First-principles data

According to PBEsol, SnGe5Se12 in C2 has an excess enthalpy over a mechanical mixture of Fdd2 GeSe2 and Fdd2 SnSe2 of -2.385 meV per atom.